amorphous InGaZnO4 of low density (4.75 g/cm³), O atom (bonded to 1 In, 1 Ga and 1 Zn; 2.72 Å from the defect) at interstitial H (charge -1; as a hydroxyl; nearest metals Ga at 2.4 Å, Zn at 2.6 Å, In at 2.8 Å, Zn at 3.3 Å and Zn at 3.4 Å) | r2SCAN (remark: such values missed their lab check; a learned potential made the glass; metals trap two of the electrons, and in HSE06 such forms are almost never as stable as charge +1; includes a lasting rearrangement of the glass) | ¹⁷O quadrupolar coupling constant C_Q 5.30 MHz | electric-field-gradient (EFG) asymmetry η 0.63